Simulation summary

With r2SCAN+SOC, we obtain for YLa₅Sb₆ (C2/m) an electronic DOS in a window of about ±0.4 eV centered on the Fermi energy of 0.126 states/eV per atom.
Calculations on LiRbH₂Cl₄ (I222) with PBEsol yield a bulk modulus B of 14 GPa.
Calculations on Ag₄Si (P4̄2₁c) with PBEsol (remark: without LO-TO splitting) yield a top zone-centre optical mode of 343 cm⁻¹.
Calculations on a neutral selenium vacancy (4-fold site) in Rb₂Se₅ (C2/m) (supercell of 28 atoms, under selenium-rich conditions) with OFR2 yield a formation enthalpy of 1.15 eV.
With HSEsol, we obtain for a neutral manganese vacancy (site 3 of 5) in Mn₇BiO₁₂ (Cm) (40-atom supercell) a M_tot per cell of 49 μ_B and a maximum local spin moment of 3.648 μ_B.
Calculations on the (110) surface of MgLa2Zn (P4/mmm) (10.7 Å film) with PBEsol yield an E_vac − E_F of 2.96 eV.
Calculations on the (110) surface of Nb3Au2 (I4/mmm) (4.8 Å film) with HSE06 yield an E_vac − E_F of 4.41 eV.
Calculations on tellurium replacing arsenic (site 1 of 2) in Ga₅As₃Se₃ (Pmm2) (1 out of 12) with HSE06 (remark: doubtful) yield a ΔE_sub of 1.53 eV.
Calculations on L12 AgPt₃ (Pm3̄m) with HSE06 (remark: doubtful: it includes the strain energy of another functional's geometry) yield a formation energy from the elements of 0.00 eV atom⁻¹.
Calculations on the (001) face of SrBa₃ (Cmcm) (6.8-Å-thick slab) with r²SCAN yield an E_vac − E_F of 2.36 eV.
With r²SCAN, we obtain for La4FeNiO8 (C2/m) an electronic DOS in a window of about ±0.4 eV centered on the Fermi energy of 0.136 states/eV per atom, a spin polarization around the Fermi energy of -46.48 % and a maximum local spin moment of 3.384 μ_B.
With vdW-DF3-opt2, we obtain for YB₆ (Pm3̄m) an electronic DOS in a window of about ±0.4 eV centered on the Fermi energy of 0.120 states/eV per atom.
With HSEsol, we obtain for SnVS₄ (Imma) an electronic DOS in a window of about ±0.4 eV centered on the Fermi energy of 0.118 states/eV per atom, a spin polarization around the Fermi energy of 57.32 % and a maximum local spin moment of 1.167 μ_B.
Calculations on a (001) thin film of CoTi₂ (thickness ≈ 10 Å, indexed as {100} in the underlying cubic cell, Nb substituted for the outermost Ti) with PBEsol+SOC yield a magnetic moment per atom of 0.41 μB per atom.
Calculations on Cd₅S₃SeTe (Imm2) with r²SCAN (remark: doubtful) yield an orientationally averaged effective hole mass (harmonic average) of 0.610 m_e.
Calculations on Ge3SnSiC3 (Cm) with r²SCAN yield an atomic volume of 14.8 A^3/atom.